compound & space group & theory & result \\
\hline
Ti$_2$Si$_3$Se & Cmcm, No. 63 & DFT (r2SCAN) & density 4.70 g/cm^3; ΔE vs. competing phases 4 meV per atom; cohesive energy of the solid 5.06 eV/atom; N(E$_F$) 0.20 per eV per atom \\
AlB3O6 & P21/c & r²SCAN+rVV10 & formation enthalpy -2.74 eV/atom \\
Cs$_2$GeAs$_2$ & Ibam, No. 72 & DFT (r2SCAN) & modulus of elasticity in shear 7 GPa; modulus of elasticity 18 GPa \\
GaAl2Sb3 & Pmn21 & r²SCAN+rVV10 & calculated direct band gap 1.39 eV \\
HfNa$_2$Cl$_6$ & R$\bar{3}$, No. 148 & HSE06+D3 & volume 24.8 Å^3/atom \\
TaNbPb & P4/nmm & DFT (r2SCAN) & net magnetic moment μ 0.00 μB per atom \\
CoNi2OsIr4Pt2 & P4/mmm & DFT (r2SCAN) & density 18.81 g/cm^3; ΔE vs. competing phases 34 meV per atom; cohesive energy of the solid 6.24 eV/atom; N(E$_F$) 0.86 per eV per atom \\
InNi$_3$C & Cmcm, No. 63 & DFT (r2SCAN) & volume 12.1 Å^3/atom \\